Relaxed structures from a DFT study of interstitial H in amorphous In-Ti oxide (In:Ti = 5:1)

They can include metastable forms and reference structures, such as a clean host or a free molecule. Learned potentials proposed many of the starting structures, and made any amorphous part.

A periodic cell (HIn50O95Ti10, charge +1), relaxed in r2SCAN:
156
Lattice="12.6087 0 0 0 12.6087 0 0 0 12.6087" pbc="T T T"
In 4.713 3.659 0.053
O 8.44 9.598 0.121
O 10.671 0.123 0.342
In 11.926 2.08 0.296
In 2.693 0.644 0.355
O 0.05 4.157 0.355
O 1.045 9.772 0.365
O 6.579 7.094 0.501
O 6.706 3.769 0.687
O 11.411 6.932 0.767
In 3.039 9.942 0.848
In 12.312 11.325 0.765
O 6.494 0.366 0.902
H 5.766 6.652 0.9
O 0.696 0.614 1.028
In 8.649 0.188 1.06
O 3.946 2.026 1.234
O 1.842 6.887 1.213
O 4.597 5.76 1.369
O 8.624 2.176 1.61
In 8.075 6.094 1.606
O 10.983 9.879 1.569
In 1.621 4.665 1.67
Ti 9.212 9.661 1.771
O 5.595 9.827 1.913
O 9.953 5.167 2.04
O 3.126 11.905 1.99
In 5.218 11.936 2.097
O 11.404 2.165 2.345
In 6.65 2.475 2.393
O 8.83 7.937 2.422
O 8.636 11.346 2.516
Ti 11.385 6.526 2.72
O 2.995 9.354 2.939
O 0.403 10.998 2.944
O 1.651 2.953 2.978
In 9.883 3.312 2.997
O 12.581 8.039 3.027
O 12.583 5.277 3.061
Ti 4.772 5.524 3.138
O 6.713 5.864 3.147
O 5.008 3.675 3.183
In 2.144 7.462 3.25
O 5.547 0.964 3.371
In 3.567 2.11 3.365
O 2.768 5.367 3.435
In 0.21 1.185 3.466
Ti 5.095 9.233 3.633
Ti 11.899 9.658 3.568
O 4.51 7.447 3.815
O 7.903 3.337 3.894
In 2.357 11.174 3.857
O 10.013 9.764 4.012
O 4.668 11.068 4.095
O 2.128 0.657 4.293
O 10.531 6.772 4.317
O 6.742 8.984 4.398
In 1.107 4.322 4.628
In 8.782 8.028 4.574
In 9.526 11.789 4.553
O 11.526 12.509 4.647
O 8.41 0.906 4.76
In 7.116 4.927 4.984
O 12.463 2.603 5.09
O 10.056 3.727 5.165
In 5.49 0.093 5.258
O 5.109 5.288 5.317
O 2.161 7.397 5.318
O 12.439 9.536 5.311
O 4.279 1.868 5.513
Ti 8.681 2.478 5.592
O 8.393 6.242 5.838
O 4.314 9.287 6.03
O 1.865 11.211 6.022
O 0.113 5.517 6.099
In 4.139 7.093 6.061
O 2.188 3.446 6.2
In 10.573 5.639 6.16
O 6.875 11.609 6.284
In 2.478 0.904 6.407
In 4.251 3.742 6.43
In 12.284 11.408 6.367
O 7.327 3.332 6.538
In 0.536 7.775 6.505
In 6.611 9.517 6.459
O 8.541 8.722 6.565
O 9.994 11.38 6.648
Ti 11.741 2.191 6.657
O 9.903 1.805 6.885
O 4.14 12.081 6.872
Ti 3.135 10.229 7.068
O 0.154 0.732 7.166
O 11.176 7.7 7.179
O 3.46 5.579 7.391
O 5.945 7.619 7.387
O 1.99 8.88 7.745
In 10.065 9.499 7.745
In 1.386 4.682 7.757
In 8.043 6.793 7.898
O 12.148 3.372 8.008
In 9.219 0.161 8.052
O 9.835 5.507 8.149
O 11.956 10.304 8.219
In 5.891 11.978 8.206
O 2.418 1.629 8.298
O 7.331 0.947 8.446
O 5.01 3.327 8.388
O 0.797 6.612 8.524
In 7.095 3.123 8.647
O 6.773 10.073 8.553
O 4.052 10.287 8.726
O 6.764 5.457 9.075
In 4.43 5.3 9.227
In 11.204 6.848 9.185
In 5.28 8.649 9.175
O 9.234 8.15 9.261
O 1.301 11.675 9.269
In 0.707 1.078 9.394
O 10.767 1.065 9.371
Ti 1.914 7.821 9.538
O 9.354 11.133 9.485
O 2.503 4.15 9.572
O 3.701 7.337 9.569
In 3.815 2.104 9.744
O 4.814 0.144 9.77
In 10.731 3.262 9.789
Ti 0.162 10.232 9.874
O 8.596 3.316 9.998
O 12.259 8.376 10.329
In 8.091 9.707 10.329
In 3.132 11.473 10.25
O 1.916 9.469 10.357
O 11.597 5.196 10.497
O 6.665 8.104 10.641
O 0.022 2.498 10.761
O 2.413 1.001 10.944
In 10.185 12.435 10.93
O 5.443 2.357 11.129
In 1.07 4.435 11.081
In 6.994 6.077 11.109
O 1.629 6.672 11.139
O 11.921 11.189 11.165
O 4.978 5.4 11.258
O 6.491 10.784 11.261
In 6.157 0.258 11.422
O 8.293 0.753 11.587
O 10.301 3.108 12.03
In 8.221 2.95 12.066
O 8.637 5.467 12.205
O 3.805 11.504 12.195
In 3.434 6.574 12.338
In 0.38 7.891 12.449
O 4.148 8.531 12.412
O 2.736 4.406 12.5
In 10.749 5.148 12.495
In 6.182 9.163 12.586

A periodic cell (HIn50O95Ti10, charge +1), relaxed in HSE06:
156
Lattice="12.6087 0 0 0 12.6087 0 0 0 12.6087" pbc="T T T"
In 4.686 3.619 0.038
O 8.424 9.625 0.169
O 10.646 0.122 0.332
In 2.673 0.618 0.333
In 11.913 2.067 0.321
O 1.025 9.754 0.34
O 0.048 4.146 0.356
O 6.579 7.106 0.497
O 6.667 3.697 0.66
O 11.421 6.91 0.777
In 3.008 9.924 0.839
In 12.286 11.305 0.752
O 6.479 0.307 0.896
H 5.773 6.666 0.898
O 0.678 0.579 0.951
In 8.632 0.189 1.064
O 3.889 2.009 1.231
O 1.831 6.879 1.212
O 4.602 5.785 1.377
O 8.599 2.169 1.614
In 8.088 6.15 1.613
O 10.976 9.873 1.583
In 1.608 4.661 1.679
Ti 9.209 9.687 1.784
O 5.592 9.825 1.92
O 9.945 5.177 2.045
O 3.118 11.88 1.971
In 5.194 11.927 2.101
O 11.398 2.16 2.37
In 6.634 2.49 2.406
O 8.805 7.975 2.442
O 8.677 11.371 2.529
Ti 11.395 6.516 2.722
O 2.992 9.341 2.932
O 0.408 10.946 2.931
O 1.63 2.964 3.018
In 9.849 3.312 2.967
O 12.579 8.022 3.038
O 4.973 3.67 3.15
O 12.581 5.276 3.073
Ti 4.776 5.517 3.121
O 6.712 5.825 3.119
In 2.148 7.454 3.243
O 5.538 0.96 3.362
In 3.548 2.113 3.355
O 2.768 5.368 3.414
In 0.194 1.249 3.548
Ti 5.088 9.225 3.62
Ti 11.91 9.642 3.569
O 4.524 7.439 3.811
In 2.338 11.169 3.834
O 7.879 3.327 3.9
O 10.039 9.784 4.027
O 4.642 11.055 4.085
O 2.12 0.65 4.291
O 10.525 6.79 4.297
O 6.718 8.997 4.394
In 1.106 4.352 4.649
In 8.792 8.062 4.577
In 9.587 11.809 4.556
O 11.589 12.486 4.661
O 8.542 0.95 4.76
In 7.133 4.939 4.974
O 10.028 3.788 5.109
In 5.451 0.074 5.235
O 12.454 2.631 5.169
O 5.12 5.263 5.303
O 2.163 7.356 5.308
O 12.458 9.537 5.308
O 4.26 1.866 5.506
Ti 8.742 2.517 5.589
O 8.377 6.282 5.82
In 4.149 7.074 6.04
O 4.314 9.262 6.035
O 1.889 11.207 6.025
O 0.096 5.525 6.114
In 10.566 5.672 6.136
O 2.194 3.501 6.21
O 6.859 11.623 6.246
In 2.506 0.854 6.405
In 4.249 3.74 6.432
In 6.613 9.532 6.443
In 12.311 11.391 6.385
O 7.396 3.369 6.54
In 0.548 7.776 6.493
O 8.549 8.77 6.541
Ti 11.8 2.178 6.744
O 10.025 11.406 6.66
O 9.962 1.862 6.897
O 4.16 12.065 6.872
Ti 3.143 10.194 7.061
O 0.185 0.706 7.207
O 11.198 7.725 7.183
O 3.5 5.584 7.399
O 5.969 7.633 7.376
O 2 8.863 7.714
In 10.075 9.509 7.733
In 1.397 4.703 7.767
In 8.04 6.812 7.887
In 9.251 0.197 8.044
O 12.196 3.36 8.071
O 9.832 5.562 8.114
O 11.96 10.304 8.243
In 5.928 12.014 8.171
O 2.463 1.605 8.28
O 7.358 0.976 8.393
O 5.041 3.335 8.381
O 0.805 6.616 8.526
O 6.733 10.093 8.53
In 7.136 3.155 8.622
O 4.014 10.257 8.717
O 6.778 5.477 9.088
In 5.276 8.64 9.147
In 4.431 5.292 9.239
In 11.212 6.843 9.17
O 9.206 8.185 9.227
In 0.783 1.104 9.434
O 10.73 1.074 9.398
O 1.258 11.689 9.389
Ti 1.925 7.803 9.534
O 9.312 11.163 9.478
O 2.491 4.158 9.57
O 3.702 7.336 9.556
In 3.869 2.073 9.712
O 4.845 0.108 9.757
In 10.744 3.232 9.838
Ti 0.129 10.209 9.903
O 8.604 3.321 10.008
In 3.139 11.46 10.226
O 12.222 8.354 10.343
O 1.88 9.436 10.323
In 8.054 9.72 10.279
O 11.58 5.185 10.501
O 6.649 8.114 10.631
O 0.025 2.482 10.786
O 2.466 1.039 10.929
In 10.162 12.42 10.933
O 5.42 2.319 11.133
In 1.075 4.421 11.092
In 6.983 6.09 11.115
O 1.64 6.673 11.136
O 11.84 11.115 11.179
O 4.974 5.392 11.261
O 6.494 10.773 11.265
In 6.16 0.24 11.428
O 8.273 0.757 11.598
In 8.211 2.937 12.065
O 10.292 3.11 12.062
O 8.617 5.479 12.226
O 3.742 11.476 12.172
In 3.432 6.567 12.355
In 0.373 7.871 12.441
O 4.145 8.521 12.438
O 2.733 4.411 12.519
In 10.737 5.147 12.495
In 6.176 9.17 12.588

A periodic cell (In50O95Ti10), relaxed in r2SCAN:
155
Lattice="12.6087 0 0 0 12.6087 0 0 0 12.6087" pbc="T T T"
In 4.701 3.66 0.062
O 8.532 9.696 0.084
O 10.684 0.125 0.346
In 11.937 2.09 0.306
In 2.698 0.659 0.363
O 0.037 4.174 0.365
O 6.663 7.127 0.374
O 1.054 9.772 0.374
O 6.689 3.733 0.697
O 11.422 6.936 0.755
In 3.051 9.95 0.842
In 12.319 11.326 0.77
O 6.501 0.364 0.906
O 0.7 0.619 1.036
In 8.655 0.199 1.055
O 1.871 6.884 1.222
O 3.953 2.025 1.258
O 4.512 5.568 1.388
In 7.986 6.144 1.546
O 8.632 2.184 1.612
O 11.011 9.883 1.597
In 1.634 4.669 1.67
Ti 9.226 9.686 1.753
O 5.592 9.825 1.898
O 9.9 5.214 2.03
O 3.126 11.905 1.991
In 5.219 11.932 2.087
O 11.4 2.184 2.352
In 6.652 2.474 2.402
O 8.815 7.978 2.409
O 8.652 11.364 2.523
Ti 11.365 6.524 2.708
O 2.992 9.356 2.934
O 1.647 2.948 2.975
In 9.875 3.351 2.977
O 12.586 8.029 3.031
O 0.409 11 2.955
O 12.546 5.263 3.052
Ti 4.789 5.511 3.12
O 6.703 5.867 3.15
O 5.033 3.657 3.275
In 2.147 7.459 3.263
O 5.551 0.952 3.368
In 3.569 2.119 3.377
In 0.213 1.202 3.467
O 2.727 5.364 3.473
Ti 5.09 9.222 3.605
Ti 11.905 9.652 3.567
O 4.494 7.438 3.786
O 7.91 3.346 3.896
In 2.359 11.175 3.858
O 10.029 9.778 4.033
O 4.666 11.054 4.09
O 2.132 0.661 4.293
O 10.523 6.791 4.312
O 6.728 8.974 4.393
In 1.105 4.334 4.626
In 8.776 8.042 4.56
In 9.537 11.801 4.553
O 11.536 12.53 4.655
O 8.435 0.925 4.761
In 7.12 4.94 4.982
O 12.463 2.617 5.093
In 5.482 0.087 5.247
O 10.061 3.755 5.156
O 5.122 5.307 5.343
O 2.17 7.431 5.333
O 12.451 9.542 5.316
O 4.28 1.864 5.522
Ti 8.696 2.499 5.587
O 8.389 6.261 5.844
O 1.867 11.226 6.023
O 0.114 5.53 6.1
In 4.147 7.096 6.058
O 4.313 9.285 6.053
O 2.186 3.44 6.2
In 10.568 5.664 6.158
O 6.886 11.618 6.255
In 2.48 0.909 6.409
In 4.253 3.748 6.418
In 6.612 9.53 6.447
In 12.288 11.413 6.366
O 7.341 3.35 6.533
In 0.542 7.788 6.517
O 8.544 8.745 6.551
Ti 11.754 2.198 6.662
O 10.005 11.401 6.651
O 9.918 1.828 6.89
O 4.147 12.085 6.865
Ti 3.124 10.232 7.076
O 0.166 0.737 7.164
O 11.18 7.71 7.179
O 3.452 5.58 7.383
O 5.96 7.626 7.377
In 10.064 9.512 7.738
In 1.389 4.69 7.755
O 1.969 8.908 7.757
In 8.033 6.803 7.917
O 12.159 3.377 8.014
In 9.232 0.184 8.056
O 9.834 5.524 8.149
O 11.954 10.313 8.224
In 5.9 12.008 8.185
O 2.427 1.615 8.307
O 7.338 0.968 8.415
O 5.012 3.33 8.379
O 0.804 6.618 8.532
O 6.769 10.111 8.533
In 7.103 3.153 8.641
O 4.037 10.305 8.726
O 6.77 5.447 9.095
In 5.27 8.675 9.145
In 4.425 5.305 9.219
In 11.204 6.858 9.188
O 9.251 8.17 9.255
O 1.302 11.68 9.275
In 0.709 1.081 9.4
O 10.802 1.052 9.375
O 3.7 7.348 9.525
O 9.347 11.152 9.481
O 2.497 4.15 9.56
Ti 1.918 7.819 9.564
In 3.82 2.112 9.748
O 4.826 0.146 9.766
In 10.749 3.256 9.798
Ti 0.171 10.232 9.875
O 8.625 3.258 9.971
O 12.284 8.37 10.332
In 8.082 9.728 10.326
In 3.137 11.486 10.256
O 1.925 9.48 10.368
O 11.602 5.203 10.499
O 6.676 8.118 10.537
O 0.039 2.507 10.766
O 2.416 1 10.948
In 10.187 12.432 10.938
O 5.428 2.347 11.14
In 1.075 4.448 11.085
In 6.961 6.116 11.15
O 4.946 5.383 11.242
O 1.679 6.68 11.157
O 11.923 11.179 11.169
O 6.472 10.759 11.289
In 6.157 0.244 11.431
O 8.295 0.751 11.586
O 10.318 3.087 12.023
In 8.228 2.988 12.06
O 8.627 5.337 12.162
O 3.811 11.528 12.2
In 3.516 6.572 12.392
O 4.133 8.551 12.379
O 2.704 4.363 12.484
In 10.733 5.147 12.496
In 0.413 7.881 12.461
In 6.202 9.089 12.584

A periodic cell (In50O95Ti10), relaxed in HSE06:
155
Lattice="12.6087 0 0 0 12.6087 0 0 0 12.6087" pbc="T T T"
In 4.675 3.632 0.055
O 8.534 9.735 0.127
O 10.66 0.124 0.336
In 2.68 0.633 0.341
In 11.923 2.075 0.331
O 0.033 4.16 0.366
O 6.7 7.159 0.358
O 1.031 9.753 0.35
O 6.651 3.659 0.677
O 11.429 6.914 0.763
In 3.016 9.932 0.835
In 12.293 11.307 0.755
O 6.487 0.307 0.901
O 0.684 0.584 0.961
In 8.639 0.201 1.059
O 1.858 6.874 1.22
O 3.891 2.015 1.254
O 4.521 5.575 1.385
O 8.611 2.177 1.622
In 8.002 6.198 1.557
O 11.01 9.881 1.617
In 1.617 4.664 1.676
Ti 9.226 9.714 1.764
O 5.595 9.821 1.906
O 9.897 5.223 2.036
O 3.123 11.884 1.974
In 5.2 11.92 2.093
O 11.394 2.179 2.377
In 6.639 2.486 2.42
O 8.795 8.017 2.427
O 8.693 11.391 2.537
Ti 11.375 6.518 2.711
O 2.991 9.344 2.928
O 0.42 10.952 2.943
O 1.625 2.959 3.012
In 9.846 3.352 2.954
O 12.583 8.015 3.04
O 12.544 5.266 3.064
Ti 4.791 5.5 3.1
O 6.699 5.826 3.121
O 4.999 3.649 3.247
In 2.152 7.452 3.254
O 5.543 0.946 3.36
In 3.549 2.119 3.367
O 2.725 5.363 3.45
In 0.198 1.262 3.546
Ti 5.085 9.212 3.591
Ti 11.918 9.64 3.568
O 4.507 7.428 3.774
In 2.345 11.172 3.837
O 7.889 3.337 3.907
O 10.059 9.799 4.05
O 4.644 11.04 4.081
O 2.125 0.655 4.293
O 10.518 6.808 4.293
O 6.703 8.983 4.389
In 1.107 4.363 4.644
In 8.789 8.078 4.561
In 9.595 11.821 4.555
O 11.596 12.506 4.665
O 8.555 0.965 4.771
In 7.136 4.954 4.972
O 10.037 3.809 5.107
In 5.446 0.067 5.226
O 12.456 2.644 5.168
O 5.132 5.283 5.33
O 2.173 7.386 5.32
O 12.472 9.544 5.312
O 4.263 1.862 5.517
Ti 8.752 2.536 5.588
O 8.376 6.3 5.825
In 4.156 7.076 6.037
O 1.892 11.222 6.026
O 0.098 5.536 6.112
In 10.562 5.695 6.134
O 4.311 9.259 6.057
O 2.194 3.494 6.208
O 6.87 11.631 6.222
In 2.509 0.862 6.408
In 4.252 3.746 6.423
In 6.614 9.544 6.431
In 12.314 11.398 6.382
O 7.407 3.388 6.539
In 0.553 7.789 6.502
O 8.552 8.793 6.526
Ti 11.809 2.188 6.742
O 10.034 11.425 6.663
O 9.973 1.882 6.904
O 4.168 12.07 6.868
Ti 3.132 10.198 7.068
O 0.194 0.714 7.201
O 11.201 7.732 7.18
O 3.491 5.585 7.392
O 5.981 7.637 7.363
O 1.978 8.892 7.724
In 10.074 9.519 7.724
In 1.401 4.711 7.762
In 8.031 6.819 7.906
In 9.262 0.216 8.049
O 12.205 3.364 8.074
O 9.831 5.576 8.113
O 11.957 10.312 8.245
In 5.937 12.042 8.155
O 2.47 1.594 8.29
O 7.365 0.994 8.37
O 5.041 3.338 8.376
O 0.809 6.622 8.531
O 6.728 10.127 8.51
In 7.142 3.186 8.621
O 4 10.278 8.718
O 6.785 5.468 9.106
In 5.26 8.662 9.111
In 4.423 5.298 9.233
In 11.211 6.851 9.171
O 9.223 8.201 9.221
In 0.779 1.107 9.434
O 10.765 1.059 9.402
O 1.259 11.694 9.386
O 3.695 7.347 9.518
O 9.303 11.179 9.475
O 2.485 4.159 9.559
Ti 1.92 7.804 9.561
In 3.871 2.083 9.72
O 4.859 0.113 9.758
In 10.758 3.225 9.845
Ti 0.137 10.212 9.901
O 8.631 3.271 9.984
In 3.142 11.476 10.231
O 12.251 8.348 10.338
O 1.888 9.451 10.333
In 8.043 9.739 10.277
O 11.585 5.192 10.501
O 6.652 8.131 10.522
O 0.041 2.49 10.789
O 2.465 1.033 10.933
In 10.16 12.417 10.941
O 5.402 2.316 11.148
In 1.076 4.432 11.093
O 4.945 5.382 11.247
In 6.954 6.131 11.155
O 1.679 6.682 11.152
O 11.844 11.109 11.181
O 6.479 10.753 11.297
In 6.166 0.235 11.435
O 8.277 0.762 11.598
In 8.221 2.987 12.066
O 10.311 3.087 12.053
O 8.605 5.333 12.189
O 3.742 11.494 12.178
In 3.506 6.562 12.402
O 4.127 8.533 12.418
O 2.697 4.374 12.498
In 10.722 5.144 12.497
In 0.403 7.862 12.452
In 6.187 9.1 12.582

A periodic cell (HIn50O95Ti10, charge +1), relaxed in r2SCAN:
156
Lattice="12.6087 0 0 0 12.6087 0 0 0 12.6087" pbc="T T T"
O 8.492 9.698 0.106
O 10.694 0.173 0.337
In 11.937 2.09 0.275
O 0.061 4.17 0.344
O 6.661 7.113 0.375
O 1.048 9.783 0.352
In 2.742 0.663 0.512
O 6.687 3.731 0.668
In 12.287 11.317 0.749
O 11.432 6.925 0.76
O 6.502 0.368 0.867
In 3.046 9.968 0.856
O 0.708 0.599 1.037
In 8.656 0.219 1.05
O 1.889 6.892 1.227
O 4.054 2.059 1.287
O 4.538 5.552 1.392
In 8.01 6.148 1.54
O 8.652 2.204 1.625
O 10.989 9.907 1.624
In 1.666 4.663 1.657
Ti 9.203 9.686 1.772
O 5.621 9.806 1.915
O 9.925 5.197 2.035
O 3.241 11.895 2.035
In 5.344 11.913 2.149
O 11.443 2.211 2.323
In 6.672 2.517 2.398
O 8.835 7.966 2.415
O 8.603 11.378 2.521
Ti 11.382 6.512 2.713
O 1.71 2.934 2.935
O 3.005 9.367 2.945
In 9.934 3.347 3.008
O 12.579 5.263 3.044
O 12.576 8.04 3.033
O 0.426 11.012 2.966
Ti 4.821 5.53 3.117
O 6.743 5.866 3.158
In 2.159 7.462 3.256
O 5.618 0.973 3.387
In 0.238 1.161 3.404
In 3.632 2.134 3.392
O 5.104 3.678 3.353
O 2.754 5.357 3.48
Ti 11.895 9.667 3.549
Ti 5.117 9.219 3.633
O 4.505 7.438 3.77
O 8.002 3.362 3.931
In 2.395 11.182 3.869
O 10.003 9.771 4.022
O 4.742 11.065 4.113
O 2.15 0.662 4.281
O 10.531 6.742 4.327
O 6.759 8.956 4.412
In 9.481 11.79 4.536
In 1.153 4.314 4.603
In 8.797 8.017 4.575
O 11.458 12.563 4.589
O 8.287 0.863 4.827
O 12.534 2.598 5.007
In 7.123 4.936 4.993
In 5.546 0.114 5.274
O 10.181 3.594 5.281
O 2.158 7.432 5.316
O 12.404 9.55 5.318
O 5.146 5.356 5.356
O 4.301 1.869 5.529
Ti 8.62 2.442 5.609
O 8.428 6.208 5.879
O 4.325 9.286 5.976
O 1.838 11.226 6.019
O 0.13 5.492 6.091
In 4.138 7.114 6.055
O 2.201 3.388 6.221
In 10.585 5.636 6.181
In 12.231 11.432 6.302
O 6.885 11.615 6.344
In 2.469 0.965 6.39
In 4.269 3.78 6.365
Ti 11.61 2.289 6.488
O 7.284 3.306 6.549
In 0.537 7.802 6.497
In 6.633 9.524 6.464
O 8.553 8.705 6.576
O 9.982 11.374 6.632
O 4.122 12.095 6.833
O 9.82 1.756 6.908
O 0.035 0.769 7.037
Ti 3.127 10.224 6.998
O 11.186 7.702 7.187
O 3.428 5.589 7.352
O 5.944 7.632 7.379
In 1.381 4.696 7.728
O 1.995 8.911 7.706
In 10.082 9.508 7.744
In 8.038 6.788 7.932
In 9.111 0.128 8.029
O 12.102 3.315 7.961
O 9.875 5.472 8.188
In 5.79 11.965 8.232
O 4.963 3.351 8.334
O 11.973 10.371 8.261
O 2.332 1.426 8.38
O 7.237 0.919 8.525
O 0.8 6.625 8.514
O 6.744 10.098 8.557
In 7.024 3.109 8.691
O 4.031 10.311 8.674
In 0.384 1.121 9.136
O 6.757 5.452 9.087
In 4.41 5.336 9.192
In 11.203 6.862 9.199
In 5.259 8.664 9.153
O 9.261 8.161 9.261
O 10.76 1.085 9.385
O 2.475 4.153 9.513
O 3.675 7.364 9.508
Ti 1.884 7.825 9.545
O 9.31 11.154 9.451
In 3.806 2.141 9.662
In 10.669 3.346 9.72
O 4.68 0.146 9.808
O 1.094 11.869 9.773
O 8.581 3.277 9.96
Ti 0.066 10.233 9.959
In 3.061 11.391 10.209
O 12.303 8.332 10.337
O 1.877 9.514 10.298
In 8.063 9.733 10.327
O 11.631 5.188 10.483
O 6.674 8.12 10.548
O 0.175 2.444 10.78
In 10.146 12.436 10.931
O 5.523 2.389 11.009
H 1.63 1.941 11.144
In 1.093 4.498 11.072
In 6.965 6.109 11.15
O 4.943 5.394 11.215
O 1.694 6.706 11.154
O 2.551 1.58 11.266
O 6.431 10.784 11.279
O 11.629 10.942 11.261
In 6.171 0.284 11.38
O 8.303 0.766 11.581
O 10.343 3.092 11.943
In 8.243 3.001 12.054
O 8.649 5.341 12.159
O 3.599 11.572 12.158
In 3.544 6.586 12.401
O 4.132 8.582 12.371
O 2.729 4.419 12.466
In 10.755 5.136 12.498
In 0.423 7.877 12.48
In 4.707 3.636 12.593
In 6.212 9.087 12.593

A periodic cell (HIn50O95Ti10, charge +1), relaxed in HSE06:
156
Lattice="12.6087 0 0 0 12.6087 0 0 0 12.6087" pbc="T T T"
O 8.486 9.73 0.162
O 10.672 0.161 0.338
In 11.922 2.077 0.306
O 0.057 4.154 0.339
O 1.032 9.764 0.34
O 6.702 7.145 0.358
In 2.712 0.635 0.49
O 6.65 3.648 0.65
In 12.276 11.303 0.746
O 11.442 6.903 0.767
O 6.489 0.302 0.865
In 3.02 9.95 0.85
O 0.687 0.582 1.01
In 8.636 0.22 1.061
O 1.878 6.884 1.224
O 3.986 2.035 1.287
O 4.543 5.566 1.391
O 8.634 2.196 1.645
In 8.024 6.195 1.552
O 10.993 9.903 1.634
In 1.648 4.661 1.661
Ti 9.21 9.709 1.79
O 5.62 9.809 1.923
O 9.924 5.205 2.044
O 3.218 11.869 2.014
In 5.305 11.912 2.151
O 11.432 2.209 2.349
In 6.673 2.531 2.428
O 8.824 7.993 2.436
O 8.653 11.401 2.538
Ti 11.391 6.505 2.718
O 3.005 9.352 2.94
O 1.691 2.949 2.963
In 9.911 3.349 2.996
O 12.573 8.024 3.045
O 0.443 10.957 2.951
O 12.576 5.264 3.052
Ti 4.819 5.522 3.1
O 6.736 5.828 3.129
In 2.163 7.455 3.25
O 5.075 3.67 3.317
O 5.616 0.967 3.384
In 3.613 2.142 3.383
In 0.235 1.213 3.457
O 2.751 5.359 3.458
Ti 5.109 9.213 3.614
Ti 11.91 9.655 3.551
O 4.52 7.429 3.764
O 7.997 3.374 3.944
In 2.379 11.175 3.854
O 10.032 9.785 4.033
O 4.705 11.052 4.102
O 2.149 0.659 4.279
O 10.531 6.748 4.314
O 6.732 8.968 4.404
In 9.539 11.809 4.534
In 1.155 4.337 4.617
In 8.811 8.045 4.574
O 11.521 12.528 4.582
O 8.408 0.907 4.821
In 7.131 4.957 4.987
O 12.542 2.616 5.061
In 5.484 0.092 5.256
O 10.184 3.618 5.276
O 5.147 5.329 5.341
O 2.165 7.395 5.309
O 12.424 9.556 5.314
O 4.284 1.875 5.523
Ti 8.666 2.47 5.617
O 8.417 6.246 5.855
In 4.149 7.097 6.036
O 4.309 9.27 5.994
O 1.853 11.23 6.019
O 0.125 5.498 6.103
O 2.215 3.434 6.225
In 10.586 5.665 6.166
In 12.255 11.431 6.311
O 6.85 11.63 6.304
In 2.483 0.95 6.389
In 4.276 3.776 6.387
In 6.635 9.541 6.441
Ti 11.631 2.31 6.541
O 7.327 3.337 6.548
In 0.554 7.809 6.485
O 8.56 8.748 6.546
O 10.004 11.396 6.642
O 4.12 12.096 6.846
O 9.847 1.793 6.936
Ti 3.124 10.208 7.001
O 0.02 0.775 7.065
O 11.217 7.727 7.186
O 3.472 5.591 7.368
O 5.969 7.641 7.355
In 1.398 4.713 7.731
O 1.992 8.908 7.691
In 10.096 9.511 7.718
In 8.039 6.806 7.918
In 9.156 0.153 8.042
O 12.103 3.331 7.988
O 9.857 5.555 8.148
In 5.817 11.995 8.205
O 11.968 10.379 8.273
O 2.337 1.446 8.364
O 4.989 3.342 8.351
O 7.268 0.937 8.482
O 0.812 6.628 8.52
O 6.713 10.114 8.526
In 7.071 3.131 8.661
O 4.016 10.281 8.663
O 6.771 5.467 9.099
In 5.257 8.644 9.11
In 0.409 1.093 9.153
In 4.41 5.318 9.214
In 11.21 6.862 9.184
O 9.239 8.202 9.225
O 10.772 1.061 9.415
O 2.463 4.167 9.517
O 3.671 7.36 9.501
Ti 1.893 7.81 9.546
O 9.283 11.183 9.468
In 3.82 2.104 9.655
O 1.12 11.843 9.74
O 4.697 0.11 9.797
In 10.713 3.281 9.792
O 8.606 3.27 9.965
Ti 0.065 10.223 9.955
In 3.074 11.352 10.194
O 12.275 8.333 10.336
O 1.86 9.49 10.28
In 8.024 9.742 10.265
O 11.609 5.181 10.488
O 6.654 8.129 10.528
O 0.148 2.443 10.767
O 5.457 2.341 11.038
In 10.129 12.419 10.951
H 1.625 1.943 11.139
In 1.089 4.493 11.077
O 4.943 5.39 11.227
In 6.958 6.123 11.154
O 1.691 6.711 11.152
O 11.659 10.967 11.245
O 2.535 1.58 11.253
O 6.445 10.775 11.277
In 6.165 0.27 11.392
O 8.286 0.775 11.597
O 10.334 3.087 11.988
In 8.235 2.997 12.058
O 3.554 11.549 12.142
O 8.625 5.328 12.186
In 3.538 6.579 12.412
O 4.135 8.568 12.409
O 2.721 4.424 12.479
In 10.742 5.134 12.501
In 0.415 7.864 12.476
In 4.679 3.605 12.598
In 6.213 9.103 12.594
